GeIrS (space group P2_1/c) by r²SCAN -> formation energy -0.55 eV per atom
CaBaB2O5 (space group P2_1/c) by r²SCAN -> formation energy -3.04 eV per atom
CsTmP4O12·6H2O (space group C2/c) by r²SCAN -> formation energy -1.86 eV per atom
In2AuY3 (space group P4/mmm) by r²SCAN -> formation energy -0.71 eV per atom
PtPd2La3 (space group Cmmm) by r²SCAN -> formation energy -0.90 eV per atom
Cr5V (space group Cmmm) by r²SCAN -> formation energy 0.01 eV per atom
MnLiFrS2 (space group I-4m2) by r²SCAN+rVV10 -> formation energy -1.40 eV per atom
AuAg3Mg4 (space group R-3m) by r²SCAN -> formation energy -0.32 eV per atom
Ga3Ta (space group Imm2) by r²SCAN -> formation energy -0.11 eV per atom
Na2SnO3 (sodium stannate) (space group C2/c) by r²SCAN -> formation energy -1.93 eV per atom [measured: Na2SnO3 (phase not stated): formation enthalpy -1154 kJ/mol]
Co3MnY3 (space group C2/m) by r²SCAN -> formation energy -0.07 eV per atom
cubic copper oxyselenite by r²SCAN -> formation energy -0.78 eV per atom
Sr2Ni4Sb3As (space group P-4m2) by r²SCAN -> formation energy -0.59 eV per atom
UTl4Se5 (space group I4/m) by r²SCAN+rVV10 -> formation energy -0.72 eV per atom
RbMoO3(IO3) (space group Pna21) by r²SCAN -> formation energy -1.50 eV per atom
Mg9ZnIn2 (space group P4/mmm) by r²SCAN -> formation energy -0.07 eV per atom
Pd3Zn (space group Pmmn) by r²SCAN -> formation energy -0.33 eV per atom
ordered W0.8Mo0.2 (space group I4/m) by r²SCAN -> formation energy 0.00 eV per atom
PuCa6O8 (space group Fm-3m) by r²SCAN+U -> formation energy -3.28 eV per atom
Pt5Sr2Ge4 (space group Fmmm) by r²SCAN -> formation energy -0.73 eV per atom
Sn2La5Sb (space group I4/mcm) by r²SCAN -> formation energy -0.92 eV per atom
Hf2MnRb2Se6 (space group C2/m) by r²SCAN+rVV10 -> formation energy -1.46 eV per atom
C13H16ClCuN3O3 (space group P-1) by r²SCAN+rVV10 -> formation energy -0.28 eV per atom
InAgY6 (space group I4/mmm) by r²SCAN -> formation energy -0.23 eV per atom
Pu2AgKCl8 (space group P2/m) by r²SCAN+U -> formation energy -2.08 eV per atom
ThK2Se3 (space group C2/m) by r²SCAN+rVV10 -> formation energy -1.85 eV per atom
Al4AuFe3 (space group P4/mmm) by r²SCAN -> formation energy -0.24 eV per atom
Sr2MgPd2Al (space group Ibam) by r²SCAN -> formation energy -0.59 eV per atom
Ag5(PO4)F2 (space group Amm2) by r²SCAN -> formation energy -1.19 eV per atom
Bi4O5Br2 (space group P2_1) by r²SCAN -> formation energy -1.30 eV per atom
CoF3 (cobalt trifluoride) (space group P4/mbm) by r²SCAN+U -> formation energy -2.11 eV per atom [measured: CoF3 (R-3c): formation enthalpy -790 kJ/mol, or -2.05 eV/atom (298 K)]
RbOH (rubidium hydroxide) (space group P2_1/m) by r²SCAN -> formation energy -1.39 eV per atom [measured: formation enthalpy -98.9 kcal/mol (298 K)]